Simulation summary

Compound  Space group  Case  Functional  Remark  Result  observed
PtPd2  Cmcm  -3% uniaxial strain along [001]  r2SCAN  -  calculated E_gap 0.00 eV  -
RhBiS  P213  -  r2SCAN+SOC  -  formation energy from the elements -0.47 eV/atom  -
Pt5Au  P4/mmm  -1.2% biaxial strain in the (001) plane  PBEsol  doubtful  strain energy per atom 2.886 meV atom⁻¹  -
α-GeTe  R3m, #160  -0.5% [1-100] uniaxial strain  WC  doubtful: the k-points may have missed a band edge, or a crossing of bands  calculated E_gap 0.39 eV  unstrained GeTe (R3m): optical gap = 0.8 eV (crystalline, approximate absorption edge, probably Burstein-shifted above the true gap)
SiH3Br  Pmn21, #31  -  LDA  -  lowest optical phonon frequency at Γ (imaginary shown as negative) 47.59 1/cm  -
Zr3NiO  Cmcm, #63  +2% (001) biaxial strain  HSE06  -  V/N 16.3 Å^3/atom  -
Sn2SiS2Se4  P3m1  -  r2SCAN+rVV10  -  calculated smallest direct gap 0.929 eV  -
CoCu2  P-3m1, #164  -  EAM (force field)  -  highest zone-center phonon frequency of the computed cell 291.9 1/cm  -
NaYBi2O6  R3, #146  -  PBEsol  doubtful  ε_s 22.3  -
Mo2ZrS3Te3  P3m1, #156  at the lattice parameters of Hf2ZrS3Te3  PBEsol+DMFT  -  calculated E_gap 0.00 eV  -
CdZn3S3Se  R3m, #160  shear strain of +4.5% between the [0001] and [11-20] directions  PBEsol  -  strain energy per atom 3.035 meV atom⁻¹; shearing stress 1.016 GPa  -
ZnPdPtSi2  C2, #5  -  r2SCAN+SOC  -  V/N 16.0 Å^3/atom  -